NH2/NH-terminated β-Si3N4(0001) (6.0 NH2 nm⁻², 6.0 NH nm⁻²), band of the Si-N stretch of NH2 bonded to Si (mixed with the motion of the slab's own bonds; the higher in wavenumber of 2 such; 2 modes per cell) at the reacting site after the step Ru(chd)(CO)3 → Ru(chd)(CO)2* + CO (chd = 1,3-cyclohexadiene), 1.5 nm² cell by rev-vdW-DF2 (remark: not checked against measurements; the product may have lower forms) → IR intensity per cell with the field normal to the surface 18 km/mol
Al(CH3)2 adsorbed on Al-terminated RuAl(100) precovered with 16.7 O per nm², 1.07 nm² cell by optB88-vdW//rev-vdW-DF2 (remark: the same calculation in rev-vdW-DF2 missed its lab check on clean surfaces; the surface itself rearranges; the layer rearranges into a lower form than its reference; an adsorbed state may be short-lived) → formation energy E_f with respect to solid aluminum and gaseous CH4 and H2 -2.04 eV
nonpolar orthorhombic Pbcn polymorph of HfO2 at cation fractions of 6.25% Sr and 12.5% Ta, stress-free, one quasi-random Hf26Ta4Sr2O64 cell by r²SCAN (remark: not checked against measurements) → smallest of the three pseudocubic lattice parameters 4.921 Å, median of the three pseudocubic lattice parameters 5.238 Å, longest pseudocubic lattice constant 5.729 Å
α-quartz SiO2(0001) with a bare, siloxane-reconstructed surface, etch step (*O)SiF3 + H2O(g) → *OH + SiF3(OH)(g) (H2O breaking the last Si-O back bond; once the site has reacted with 3 HF), 1.44 nm² cell by r2SCAN+rVV10 (remark: one edge is a state of the slab's back) → position of the slab's lowest empty electronic level after the step and loss of any gaseous product (vacuum level set to zero) -2.16 eV
beta-Ga2O3 (010) (clean surface), reacted NF3 (split into NO (with O from the slab, with no bond to the surface) and 3 × F (on Ga)), coverage 0.73 per nm² by r2SCAN on r2SCAN+rVV10 geometries (remark: the surface is metastable, as it has a lower form; other products may be lower) → ΔE_vac (adsorbate-covered minus adsorbate-free surface) -0.43 eV
Si–H bond scission by NH2O⁻(aq) in the SiGe model cluster Si(GeH3)3–H, 3 further explicit waters, etchant at 1 mol/L, associative path by r2SCAN-D4/SMD//B3LYP-D4 (remark: this method missed its lab check; the vibrations don't confirm a saddle) → G_rel of the 1st TS (forming Si–O bond, 25 °C, zero at separated reactants) 33.5 kJ/mol
the aqueous cleavage of the Ge-Ge bond of Ge(OGeH3)(GeH3)2-GeH3 (a cluster model of germanium under its native oxide) by F⁻, 3 further explicit waters, etchant at 1 mol/L, direct path with no adduct by r2SCAN-D4/SMD//B3LYP-D4 (remark: this method missed its lab check; no saddle was found, so a constrained structure stands in for it) → free energy of TS1 (forming Ge-F, breaking Ge-Ge) relative to isolated reactants at 25 °C 118.8 kJ/mol
amorphous 1:1:2 indium-gallium-zinc oxide, O atom (bonded to 4 Zn at 1.90 to 2.07 Å), defect-free, quenched sample 8 by r2SCAN with semicore states (remark: such values missed their lab check; a learned potential made the glass) → C_Q (e²qQ/h) of ¹⁷O 2.38 MHz
amorphous indium tungsten oxide (In:W = 14:1 in atomic ratio) with interstitial hydrogen, mean over sites by HSE06 (relaxed in HSE06) (remark: a learned potential made the glass; not checked against measurements; in r2SCAN it would probably ionise first at most sites) → lowest E_m for one H jump from metal to metal, charge -1 0.93 eV
amorphous 1:3:2 indium-gallium-zinc oxide, O atom (neighbours Ga at 1.79 Å (which has 4 O), Ga at 1.86 Å (4 O), Ga at 2.02 Å (5 O)), defect-free, quenched sample 6 by r²SCAN (remark: not checked against measurements; a learned potential made the glass) → ΔE_B(O 1s, initial state) with respect to the pristine-film O average 0.17 eV
reaction AlH3(N(CH3)3)(g) + 1/2 [NiCl2]2(g) → NiAl(s) + N(CH3)3(g) + 1/2 H2(g) + 2 HCl(g) by rev-vdW-DF2 (remark: this method missed its lab check, putting depositions too far uphill) → reaction energy (electronic) -2.19 eV, reaction Gibbs energy at 200 °C with all gaseous species at partial pressures of 1 bar -3.26 eV, reaction Gibbs energy at 300 °C with all gaseous species at partial pressures of 1 bar -3.47 eV, reaction Gibbs energy at 400 °C with all gaseous species at partial pressures of 1 bar -3.68 eV
outward diffusion of B at the Si-terminated PtSi(011) surface, axes b < a < c, 1.3 B atoms/nm², from its most stable site up to 2.37 Å deep to that on the surface by RPBE on rescaled rev-vdW-DF2 geometries (remark: not checked against measurements; a host atom moved far off its site; a lower route may have been missed; the saddle leads to a state with a displaced host atom) → E_a (overall, without ZPE) 0.70 eV
wurtzite GaN in P63mc, Pt on Ga's site, charge -1, spin 1, about C3v symmetry, nucleus: N with 4 Ga at 1.93 to 1.96 Å, 4.96 Å from the atom with the most spin, mean of 6 alike by PBEsol on HSE06 geometries → isotropic part of the nitrogen-14 hyperfine tensor 2.60 MHz, ¹⁴N anisotropic hyperfine constant b (A∥ = a + 2b) 0.33 MHz, C_Q(¹⁴N) -0.12 MHz, spin density integrated over the atom's Voronoi cell 0.013 electrons
amorphous 5:1:3 indium-gallium-zinc oxide, Zn atom (bonded to 4 O; 3.53 Å from the defect) at an O vacancy holding one H (charge -1; as H on metal; the missing O was bonded to 2 In and 2 Zn; nearest metals In at 1.6 Å, In at 2.0 Å, Zn at 2.1 Å, Zn at 3.2 Å and Zn at 3.5 Å) by r²SCAN (remark: not checked against measurements; a learned potential made the glass; metals trap two of the electrons, and in HSE06 such forms are almost never as stable as charge +1; without the cell's charged background, about 0.2 eV higher per unit of positive charge; with the core hole its sign may differ) → ΔE_B(Zn 1s, initial state) with respect to the pristine-film Zn average 0.17 eV, Zn 1s binding energy shift without final-state effects, relative to the same atom in the absence of the defect -0.02 eV
InAs (110) surface, no adsorbates, etch step (*As)2(*AsF)InF → the surface without it + InF(g) (InF leaving; once the site has reacted with 1 F2), 1.57 nm² cell by r2SCAN+rVV10 → ΔZPE for the step to the separated products -0.05 eV
amorphous 3:1:1 indium-gallium-zinc oxide, O atom (bonded to 1 In, 1 Ga and 1 Zn; 2.82 Å from the defect) at interstitial H (charge +1; as a hydroxyl; nearest metals Zn at 2.4 Å, In at 2.6 Å, In at 2.7 Å, In at 2.8 Å and In at 3.4 Å) by LAK on r2SCAN geometries (remark: such values missed their lab check; a learned potential made the glass) → C_Q (e²qQ/h) of ¹⁷O 4.68 MHz
deprotonation of [Co(C5H7O2)(H2O)4]²⁺ in water to give [Co(C5H7O2)(OH)(H2O)3]⁺ and H⁺, ligand, in any protonation state: acetylacetonate by r2SCAN-D4/SMD//B3LYP-D4 with no outer waters and a literature proton hydration energy (remark: the same calculation in ωB97M-V/SMD missed its lab check; the method's mean absolute error on like measurements is 4.0 log units) → pK_a at 25 °C -0.2
a Ga vacancy with added H near the interface of pseudomorphic Al0.25Ga0.75N on GaN(0001), 4.2 Å into the Al0.25Ga0.75N from interface 1, the Ga face, (0001), of GaN against Al0.25Ga0.75N by HSE (remark: one site in one model; a broken-symmetry spin state; this method missed its lab check) → 14N isotropic hyperfine interaction at the main spin-bearing atom, charge state +1 29.0 MHz
bixbyite In2O3, B-for-O substitution (B(O)), charge +5, B relaxed off the site, like an interstitial beside a vacancy, no free-carrier scattering, 1e20 defects/cm³ by HSE06 (partly with r2SCAN force constants) + T-matrix and Boltzmann transport (remark: the same calculation in r2SCAN missed its lab check on dopants that give free carriers; the defect's scattering is probably a little low) → lattice thermal conductivity κ_L at 300 K for a boundary mean free path of 20 nm 2.84 W/mK, lattice thermal conductivity κ_L at 300 K for a boundary mean free path of 100 nm 4.11 W/mK, lattice thermal conductivity κ_L at 300 K for a boundary mean free path of 1000 nm 6.47 W/mK
gas-phase ion-pair formation e⁻ + Mg(NHMe)(NEtMe) → Mg(NEtMe)⁻ + NHMe⁺ (rearranged) + e⁻ by B2GP-PLYP-D3(BJ)//ωB97X-D3(BJ) (remark: not checked against measurements) → thermochemical threshold at 0 K 8.08 eV
monoclinic As2Se3 in P21/c, Ir on As's site, on the 4e site with 3 Se neighbours at a mean 2.43 Å by DD-RSH-CAM (remark: a lower state may be missing; spin-orbit coupling matters here, and is left out; less sure for a partly filled d or f shell) → ε(0/-2) − E_v 1.58 eV, E_c − ε(0/-2) 0.57 eV
one S atom on free-standing graphene with a single C vacancy whose 3 rim atoms are replaced by N by transition-state theory on rev-vdW-DF2 on r2SCAN+rVV10 geometries (remark: not checked against measurements; bonds of the sheet break open; the atom probably desorbs more easily than it passes; rough, by a factor of ten or more; no tunnelling) → log₁₀ of the rate in s⁻¹ of crossing the membrane's permeation barrier from the landing site (T = 25 °C) -37.0, log₁₀ of the rate in s⁻¹ of crossing the membrane's permeation barrier from the landing site (T = 400 °C) -9.3
H2 adsorbed on Si-terminated C54-TiSi2(111) precovered with 17.6 H per nm², 1.36 nm² cell by rev-vdW-DF2 (remark: the surface itself rearranges; the layer has a lower arrangement that the search missed; the search may have missed a lower arrangement of the layer; may include a further rebuilding of the surface) → net charge of the adsorbed species by Bader analysis 0.00 e, Δφ on adsorption 0.00 eV, highest harmonic wavenumber of the adsorbate 4277 cm⁻¹
fluorinated (-111) facet of m-HfO2 carrying 18.3 F per nm², recoil ejection of O from the surface, kick 50° from the outward normal at a random open azimuth to the O atom, which has 3 O-Hf bonds to the surface and lies 1.84 Å below the highest atom, 1.31 nm² cell at 0 K, one trajectory after a recoil of 14.48 eV by r2SCAN molecular dynamics → local moment μ_O (within atomic spheres, t = 70.88 fs) 1.57 Bohr magnetons, local moment μ_O (within atomic spheres, t = 85.28 fs) 1.57 Bohr magnetons